Calculated properties

amorphous InGaZnO₄ quenched at 270 K/ps, Zn atom (bonded to 5 O; 3.89 Å from the defect) at an O vacancy holding two H (charge 0; as two H on metals; the missing O was bonded to 3 Zn; nearest metals Zn at 1.6 Å, Zn at 2.1 Å, Zn at 2.3 Å, Zn at 3.1 Å and In at 3.7 Å)
functional: LAK on r²SCAN geometries
remark: such values missed their lab check; a learned potential made the glass
nuclear quadrupole coupling constant C_Q of ⁶⁷Zn: -9.7 MHz